Simulation summary

When In₂NiLu (Cmcm, no. 63) is calculated with r²SCAN, the crystallographic density D_x is 9.693 g/cm3, the nearest-neighbor distance averaged over all atoms is 2.696 Å, the unit-cell edge length a is 4.237 Å, the unit-cell parameter b is 10.24 Å, the unit cell dimension c is 7.317 Å and the average distance from Lu to its 13 nearest neighbors is 3.206 Å.
We ran r²SCAN on Ga₂In₅ZnPt₈ (Amm2, no. 38) and found that its crystallographic density D_x is 14.55 g/cm3, its nearest-neighbor distance averaged over all atoms is 2.706 Å, its unit-cell edge length a is 6.790 Å, its unit-cell parameter b is 6.809 Å, its unit cell dimension c is 11.55 Å and its average distance from Zn to its 12 nearest neighbors is 2.854 Å.
We ran GGA-PBEsol on HgCdTe₂ (Pmn2₁, no. 31) and found that its crystallographic density D_x is 6.481 g/cm3, its nearest-neighbor distance averaged over all atoms is 2.792 Å, its unit-cell edge length a is 4.619 Å, its unit-cell parameter b is 7.912 Å, its unit cell dimension c is 7.969 Å and its average distance from Cd to its 4 nearest neighbors is 2.822 Å.
When Pt4Zn2CdAl (Amm2) is calculated with r²SCAN, the crystallographic density D_x is 14.57 g/cm3, the nearest-neighbor distance averaged over all atoms is 2.690 Å, the unit-cell edge length a is 5.761 Å, the unit-cell parameter b is 5.781 Å, the unit cell dimension c is 14.38 Å and the average distance from Zn to its 12 nearest neighbors is 2.779 Å.